Calculated properties

Task: estimate the r²SCAN result for MgCdSe2 (Amm2).
Answer: median energy of the optical transitions 6.041 eV

Q: What does PBEsol give for rock-salt NbC (Fm-3m)?
A: The density is 7.946 g/cm³, the mean distance to the nearest neighbour is 2.221 Å, the lattice constant a is 4.443 Å and the mean distance from the Nb site to its 6 nearest neighbours is 2.221 Å.
Experiment gives NbC (Fm-3m) a density of 7780 kg/m³ (298 K) and a = 4.47 Å (fcc, 298 K).

Q: What does PBEsol give for In2Al5P6As (R3m)?
A: The volume is 22 Å³/atom.

Task: estimate the AM05+SOC result for Mo₄Cr (I4/m).
Answer: density of states within about 0.2 eV of the Fermi level 0.694 states/eV per atom